Computed values

formula	symmetry	case	functional	remark	result
KGd(CO3)2	C2/c	(001) surface	r²SCAN	perhaps lowered by a distortion	surface energy per unit area 0.3 J m-2
tetragonal AlMnPt2	I4/mmm	-	r²SCAN	-	ΔE_f -0.9 eV atom⁻¹
cubic AlPt7	Fm-3m	-	r²SCAN	-	volumetric mass density 19.19 g/cc; energy above the lowest-energy combination of other phases 27 meV per atom; E_coh per atom 5.77 eV atom⁻¹; DOS at E_F 1.16 per eV per atom
tetragonal TlLi5O4	P42/nmc	-	r²SCAN	-	r2SCAN-calculated ε_inf 3.68